Computed values

## monoclinic hafnium oxide, Re_Hf, net spin 3 μB at charge -2 and 2 μB at charge -3, in a metastable form at charge -3
DD-r2SCAN results
remark: one charge is never the lowest (negative U); the spin is unsure; the host also self-traps holes; such values missed their lab check
vertical PL energy, valence band hole captured by the defect at q = -3: 5.13 eV

## beta-silicon nitride, Ge_N, on the N site with 3 Si neighbours at a mean 1.73 Å, net spin 0 μB at charge +3 and 1 μB at charge +2, in a metastable form at charge +3
DD-r2SCAN results
remark: a lower electronic state was found; one charge is never the lowest (negative U); such values missed their lab check
vertical transition energy for radiative electron capture, initial charge state +3: 4.50 eV
vertical photoionization energy for hole emission from charge state +3: 2.45 eV

## 4H-silicon carbide, Ir_i, net spin 0 μB at charge +1 and 1 μB at charge 0
HISS results
remark: such values missed their lab check
vertical transition energy for radiative electron capture, initial charge state +1: 0.98 eV
vertical absorption energy for exciting an electron from the defect at charge 0 to the conduction band: 2.39 eV
vertical PL energy, valence band hole captured by the defect at q = 0: 1.29 eV
vertical photoionization energy for hole emission from charge state +1: 2.70 eV

## diamond cubic Si (space group Fd-3m), vacancy of Si, net spin 0 μB at charge +2 and 1 μB at charge +1
HSE06 results
remark: may be wrong, to judge by measurements; such energies were too low in their lab check
vertical transition energy for radiative electron capture, initial charge state +2: 0.94 eV
vertical photoionization energy for hole emission from charge state +2: 0.20 eV